| Formula | Symmetry | Method | Remark | Calculated min. direct gap [eV] |
|---|---|---|---|---|
| Li2FeTiO4 | Cm, monoclinic | r2SCAN+U | - | 1.28 |
| Pb(OH)2 (lead dihydroxide) | Cmc2_1, orthorhombic | r2SCAN+rVV10 | - | 3.37 |
| BePO3F | C2/m | DFT-HSE06 | - | 8.35 |
| RbNdTa2O7 | P4/mmm, tetragonal | DFT-HSE06 | 4f levels left out | 4.03 |